{"formula": "gas-phase dissociative electron attachment e⁻ + Co(NH2)(chd) → Co(chd) + NH2⁻", "case": "chd: 1,3-cyclohexadiene", "xc": "PBE0-D3(BJ)//ωB97X-D3(BJ)", "remark": "not checked against measurements; a ground state's spin is unsure", "thermochemical threshold energy at 0 K [eV]": 2.88}
{"formula": "gas-phase ion-pair formation e⁻ + Ir(NMe2)3 → Ir(NMe2)2⁺ + NMe2⁻ + e⁻", "xc": "r²SCAN-D4//ωB97X-D3(BJ)", "remark": "not checked against measurements; a ground state's spin is unsure", "thermochemical threshold energy at 0 K [eV]": 9.43}
{"formula": "gas-phase electron-impact dissociative ionization HfCl2I + e⁻ → I⁺ + HfCl2 + 2e⁻", "xc": "r²SCAN-D4//ωB97X-D3(BJ)", "remark": "not checked against measurements; includes a large, rough spin-orbit shift", "thermochemical threshold energy at 0 K [eV]": 14.27}
{"formula": "the gas-phase dissociative electron attachment e⁻ + AsH2(OH) → AsH(OH) + H⁻", "xc": "B2GP-PLYP-D3(BJ)//ωB97X-D3(BJ)", "remark": "not checked against measurements", "thermochemical threshold energy at 0 K [eV]": 2.33}
{"formula": "dipolar dissociation (DD) channel e⁻ + C2F3I → F⁻ + [CF2CI]⁺ + e⁻ (gas phase)", "case": "parent molecule: trifluoroiodoethylene", "xc": "PBE0-D3(BJ)//ωB97X-D3(BJ)", "remark": "not checked against measurements", "thermochemical threshold energy at 0 K [eV]": 10.47}
{"formula": "dipolar dissociation (DD) channel e⁻ + RuOF → F⁻ + [RuO]⁺ + e⁻ (gas phase)", "xc": "ωB97M-V//ωB97X-D3(BJ)", "remark": "not checked against measurements; a ground state's spin is unsure", "thermochemical threshold energy at 0 K [eV]": 9.79}
{"formula": "reaction LaCl2(SH)(g) + e⁻ → LaCl2⁺(g) + SH⁻(g) + e⁻", "xc": "r²SCAN-D4//ωB97X-D3(BJ)", "remark": "not checked against measurements", "thermochemical threshold energy at 0 K [eV]": 7.62}
{"formula": "gas-phase electron-impact dissociative ionization SnH3(NiPr2) + e⁻ → H⁺ + SnH2(NiPr2) + 2e⁻", "xc": "ωB97M-V//ωB97X-D3(BJ)", "remark": "not checked against measurements", "thermochemical threshold energy at 0 K [eV]": 16.46}
{"formula": "gas-phase electron-impact dissociative ionization PdO(OH) + e⁻ → O⁺ + Pd(OH) + 2e⁻", "xc": "B2GP-PLYP-D3(BJ)//ωB97X-D3(BJ)", "remark": "not checked against measurements", "thermochemical threshold energy at 0 K [eV]": 16.18}
{"formula": "the gas-phase ion-pair formation e⁻ + (SiF3)2O → SiF3O⁻ + SiF3⁺ + e⁻", "case": "parent molecule: hexafluorodisiloxane", "xc": "B2GP-PLYP-D3(BJ)//ωB97X-D3(BJ)", "remark": "not checked against measurements", "thermochemical threshold energy at 0 K [eV]": 11.11}
{"formula": "gas-phase dissociative ionization e⁻ + MgH(vinyl) → MgH⁺ + C2H3 + 2 e⁻", "xc": "ωB97M-V//ωB97X-D3(BJ)", "remark": "not checked against measurements", "thermochemical threshold energy at 0 K [eV]": 9.99}
{"formula": "dipolar dissociation (DD) channel e⁻ + TeHBr → Br⁻ + [TeH]⁺ + e⁻ (gas phase)", "xc": "CCSD(T)//ωB97X-D3(BJ)", "remark": "not checked against measurements", "thermochemical threshold energy at 0 K [eV]": 7.72}
{"formula": "gas-phase electron-impact dissociative ionization CrF2 + e⁻ → F⁺ + CrF + 2e⁻", "xc": "ωB97M-V//ωB97X-D3(BJ)", "remark": "not checked against measurements", "thermochemical threshold energy at 0 K [eV]": 22.56}
{"formula": "reaction Bi(SiH3)(g) + e⁻ → Bi(g) + SiH3⁺(g) + 2e⁻", "xc": "ωB97M-V//ωB97X-D3(BJ)", "remark": "not checked against measurements", "thermochemical threshold energy at 0 K [eV]": 10.04}
{"formula": "gas-phase dissociative ionization e⁻ + PMe2(NCO) → PMe2⁺ + NCO + 2 e⁻", "xc": "ωB97M-V//ωB97X-D3(BJ)", "remark": "not checked against measurements", "thermochemical threshold energy at 0 K [eV]": 11.67}
{"formula": "gas-phase reaction e + XeF → F⁺ + Xe + 2e", "xc": "ωB97M-V//ωB97X-D3(BJ)", "remark": "not checked against measurements", "thermochemical threshold energy at 0 K [eV]": 17.71}
{"formula": "the gas-phase dissociative ionization e⁻ + TaHF3 → TaF3⁺ + H + 2 e⁻", "xc": "ωB97M-V//ωB97X-D3(BJ)", "remark": "not checked against measurements", "thermochemical threshold energy at 0 K [eV]": 10.85}
{"formula": "dissociative electron attachment to gas-phase SnH(NH2)3 yielding H⁻ and Sn(NH2)3", "xc": "PBE0-D3(BJ)//ωB97X-D3(BJ)", "remark": "not checked against measurements", "thermochemical threshold energy at 0 K [eV]": 2.22}
{"formula": "gas-phase ion-pair formation e⁻ + MoCpH2 → MoCpH⁺ + H⁻ + e⁻", "xc": "PBE0-D3(BJ)//ωB97X-D3(BJ)", "remark": "not checked against measurements", "thermochemical threshold energy at 0 K [eV]": 8.40}
{"formula": "dissociative electron attachment to gas-phase RuO2F2 yielding F⁻ and RuO2F", "xc": "r²SCAN-D4//ωB97X-D3(BJ)", "remark": "not checked against measurements", "thermochemical threshold energy at 0 K [eV]": 0.08}
{"formula": "dipolar dissociation (DD) channel e⁻ + GeF2Cl → Cl⁻ + [GeF2]⁺ + e⁻ (gas phase)", "xc": "PBE0-D3(BJ)//ωB97X-D3(BJ)", "remark": "not checked against measurements", "thermochemical threshold energy at 0 K [eV]": 9.64}
{"formula": "gas-phase electron-impact dissociative ionization e + GeCl2(OH2) → GeCl(OH2)⁺ + Cl + 2e", "xc": "ωB97M-V//ωB97X-D3(BJ)", "remark": "not checked against measurements", "thermochemical threshold energy at 0 K [eV]": 10.57}
{"formula": "gas-phase dissociative electron attachment e⁻ + Mo(NMe2)4 → Mo(NMe2)3 + NMe2⁻", "xc": "B2GP-PLYP-D3(BJ)//ωB97X-D3(BJ)", "remark": "not checked against measurements", "thermochemical threshold energy at 0 K [eV]": 2.69}
{"formula": "gas-phase dissociative ionization e⁻ + GaMe3 → GaMe2⁺ + CH3 + 2 e⁻", "xc": "r²SCAN-D4//ωB97X-D3(BJ)", "remark": "not checked against measurements", "thermochemical threshold energy at 0 K [eV]": 8.98}
{"formula": "gas-phase dissociative ionization e⁻ + SiMeF2 → SiMeF⁺ + F + 2 e⁻", "xc": "r²SCAN-D4//ωB97X-D3(BJ)", "remark": "not checked against measurements", "thermochemical threshold energy at 0 K [eV]": 13.99}
{"formula": "ionizing electron–Hf(OH)4 collision in the gas phase that yields the Hf(OH)3 cation, a neutral OH fragment and 2 free electrons", "xc": "CCSD(T)//ωB97X-D3(BJ)", "remark": "not checked against measurements", "thermochemical threshold energy at 0 K [eV]": 12.10}
{"formula": "ionizing electron–TiCl(OH)3 collision in the gas phase that yields the TiCl(OH)2 cation, a neutral OH fragment and 2 free electrons", "xc": "ωB97M-V//ωB97X-D3(BJ)", "remark": "not checked against measurements", "thermochemical threshold energy at 0 K [eV]": 12.37}
{"formula": "gas-phase ion-pair dissociation e⁻ + ClCN → CCl⁻ + N⁺ + e⁻", "case": "parent molecule: cyanogen chloride", "xc": "PBE0-D3(BJ)//ωB97X-D3(BJ)", "remark": "not checked against measurements", "thermochemical threshold energy at 0 K [eV]": 21.31}
{"formula": "reaction AlCl(NH2)(g) + e⁻ → AlCl⁺(g) + NH2⁻(g) + e⁻", "xc": "PBE0-D3(BJ)//ωB97X-D3(BJ)", "remark": "not checked against measurements", "thermochemical threshold energy at 0 K [eV]": 11.11}
{"formula": "dipolar dissociation (DD) channel e⁻ + NiPr2 → H⁻ + [(CH3)2CHNC(CH3)2]⁺ + e⁻ (gas phase)", "case": "parent molecule: diisopropylaminyl radical", "xc": "B2GP-PLYP-D3(BJ)//ωB97X-D3(BJ)", "remark": "not checked against measurements", "thermochemical threshold energy at 0 K [eV]": 8.72}
{"formula": "gas-phase dissociative electron attachment e⁻ + SbH2(tBu) → SbH2 + tBu⁻", "xc": "PBE0-D3(BJ)//ωB97X-D3(BJ)", "remark": "not checked against measurements", "thermochemical threshold energy at 0 K [eV]": 2.19}
{"formula": "the gas-phase dissociative ionization e⁻ + GaH2(NiPr2) → GaH2 + NiPr2⁺ (rearranged) + 2 e⁻", "xc": "ωB97M-V//ωB97X-D3(BJ)", "remark": "not checked against measurements", "thermochemical threshold energy at 0 K [eV]": 8.45}